Computed values

[r²SCAN+rVV10] Pd_3/CoSi₂(111) (bare, Si-Co-Si-terminated), lowest form found, unreacted with the surface (remark: this method missed its lab check; this method wrongly makes the bulk metal magnetic): energy per atom relative to the bulk metal = -0.34 eV
[r²SCAN+rVV10] 5-atom nickel cluster adsorbed on the α-cristobalite SiO₂(101) surface bearing 2.4 trimethylsiloxy and 2.4 OH groups per nm², lowest form found, unreacted with the surface (remark: this method missed its lab check; may include a change of the surface itself; an atom lies within the surface; rests on an intact structure that is metastable against reacting with the surface): energy per atom relative to the bulk metal = 2.21 eV, binding energy per atom against free atoms (positive if bound) = 2.64 eV, energy to split into adsorbed clusters of 3 and 2 atoms = 2.37 eV
[r²SCAN+rVV10] a 2-atom Re cluster on Si(100)-(2×1), with one H on each dimer atom, lowest form found, including any reaction with the surface (remark: this method missed its lab check; it reacts with the surface, and a lower structure may well be missing): energy per atom relative to the bulk metal = 2.60 eV, binding energy per atom against free atoms (positive if bound) = 5.36 eV
[rev-vdW-DF2] 6-atom Cu cluster on the clean buckled-dimer Ge(100)-p(2×2) surface, lowest form found, unreacted with the surface (remark: the same calculation in r2SCAN+rVV10 missed its lab check; an atom lies within the surface; rests on an intact structure that is metastable against reacting with the surface): energy per atom relative to the bulk metal = 0.59 eV, binding energy per atom against free atoms (positive if bound) = 3.01 eV
[r²SCAN+rVV10] a 6-atom Re cluster on monolayer MoTe2, lowest form found, unreacted with the surface (remark: this method missed its lab check; rests on an intact structure that is metastable against reacting with the surface): energy per atom relative to the bulk metal = 3.18 eV, binding energy per atom against free atoms (positive if bound) = 4.78 eV, energy to split into adsorbed clusters of 4 and 2 atoms = 6.76 eV, energy to split into adsorbed clusters of 3 and 3 atoms = 7.55 eV